DFT results

- In₃AlAs₄ (P3m1): r²SCAN lowest zone-center optical phonon frequency (negative if imaginary) 38.25 cm-1
- Mg₂Hg₂SSe₃ (P3m1), (10-10) in-plane biaxial strain of -3%: r²SCAN lowest zone-center optical phonon frequency (negative if imaginary) 13.55 cm-1